Simulation summary

1. CaAu4P2 in R-3m, no. 166: PET-MAD-S 1.6 (machine-learned potential) volume 19.1 Å³/atom
2. TiRh3B in Pm-3m, no. 221: PET-MAD-S 1.6 (machine-learned potential) formation energy -0.60 eV/atom
3. CO2 phase III, at 2 GPa: mBJ mean electron effective mass 1.77 m_e
4. GeSb4Se7 in P-3m1, no. 164, at 4 GPa: DFT (LDA) volume 23.0 Å³/atom